At the r²SCAN level, the hydrogen–lanthanum complex (H_i–La_Hf) in HfO2 [Pca2_1] (charge -2, C1 symmetry, local vibrational mode: the 3rd highest of 3) shows a change in harmonic wavenumber upon deuteration at the defect's H site of -299.2 cm⁻¹, a ratio of harmonic wavenumbers before and after replacing the H atom in the defect with deuterium of 1.350 and a harmonic wavenumber shift Δν for ¹⁸O-for-¹⁶O substitution at one oxygen atom 2.21 Å from the defect's hydrogen of -1.9 cm⁻¹.